Simulation summary

Crystal	Space group	Case	Functional	Remark	Result
Mn2Fe3Pt2Ni3	P4/mmm	-	PET-OMat-S (machine-learned potential)	-	shear modulus (Hill average) 69.59 GPa; Young's modulus (Hill average) 184.0 GPa; elastic constant C11 267.3 GPa; elastic constant C12 77.90 GPa; elastic constant C13 158.4 GPa; elastic constant C33 244.2 GPa
NaScAsH	No. 186	-	PBEsol	-	lowest optical phonon at the zone centre (negative if imaginary) 71.88 cm⁻¹
Au2AgSn	R3m	on the lattice of Au2CuSn	r2SCAN	-	density of states within about 0.2 eV of the Fermi level 0.277 states/eV per atom; mean Fermi velocity 11.53 10⁵ m/s
PbGe3O8	No. 12	lattice fixed to that of SnGe3O8	PBEsol	-	hole mass (harmonic mean over directions) 1.361 m_e
Hf2VGe2	No. 127	-	r2SCAN+SOC	-	formation energy -0.64 eV/atom
ordered AuCNTe0.5Se0.5	No. 156	-	MACE-MPA-0 (machine-learned potential)	without LO-TO splitting	highest zone-center phonon frequency 2227 cm-1
ZrSe2O6	No. 164	under biaxial strain of +3% in the (0001) plane	r2SCAN+D3(BJ)	-	hole mass (harmonic mean over directions) 1.877 m_e; mean in-plane stress, positive in tension 5.550 GPa
C6H14N4O4Te2	No. 2	at 2 GPa	rVV10	-	volume 10.0 Å³/atom
ordered BeSiP1.5Sb0.5	No. 5	lattice fixed to that of Be2Si2P3As	PBEsol	-	theoretical band gap 0.45 eV
CBrN	No. 44	-	HSE03	-	theoretical smallest direct gap 6.250 eV; hole mass (harmonic mean over directions) 1.447 m_e
Sr2Ag2CoO2Se2	I4/mmm	-	PBEsol	-	volume 17.4 Å³/atom
rock-salt ZnS	-	under biaxial strain of -1.6% in the (001) plane	r2SCAN	-	density of states within about 0.2 eV of the Fermi level 0.082 states/eV per atom; energy relative to the unstrained cell 4.554 meV/atom; mean in-plane stress, positive in tension -2.888 GPa
Mg4Pd3Cd	No. 166	-	r2SCAN	-	bulk modulus 88 GPa
LaTiFe2Ge2	P-3m1	-	BLYP	-	density of states within about 0.2 eV of the Fermi level 0.694 states/eV per atom
Ni4Pt4Cu	No. 139	under biaxial strain of +3% in the (110) plane	r2SCAN	-	net magnetic moment 0.53 μB/atom
Mn3Co2Ni7	No. 47	-	PBEsol	-	longest distance from Co to its first shell of neighbours 2.480 Å